Compound  Symmetry  Case  Functional  Minimum optical phonon frequency ω_min at the Γ point (imaginary modes negative) [cm-1]
PbO (lead oxide)  P4/nmm  lattice parameters set to SnO values  PBE+D3(BJ)  94.47
PdNiCo2Sn4  P-3m1  -  SevenNet-l3i5 (machine-learned potential)  69.59
ordered GaTe0.5Se0.5  -  2D sheet, strained +3% along both in-plane axes  r2SCAN  51.48
NiCu2Zn  P4/mmm  +3% uniaxial strain along [001]  PET-OMAD-S (machine-learned potential)  157.6
BaSnNCl  R3m  -  PET-MAD-S 1.6 (machine-learned potential)  55.59
BiZrCaKO6  F-43m  -  PBEsol  -194.2
ordered Cd0.5Zn0.5O  P-4m2  -  WC  85.75
Al3P2As  P3m1  -  PBEsol+D3(BJ)  72.12
SnGe2S3  P3m1  -  LDA  60.13
NiZnSb (nickel zinc antimonide)  F-43m  -  PET-OMat-S (machine-learned potential)  139.9
Ga2AlN3 (gallium aluminum nitride)  I-4m2  -  PBEsol  172.4
CdSnSSe  R3m  -  MACE-MPA-0 (machine-learned potential)  62.81
CoNi2Pd  I-4m2  -  PET-OMat-S (machine-learned potential)  156.0
InAlAsSb  P3m1  -  LDA  38.15
ZrMoN2  P-6m2  -  PET-OMAD-S (machine-learned potential)  176.9
BN  Fmm2  uniaxial [001] strain of -3%  GFN1-xTB (tight binding)  621.0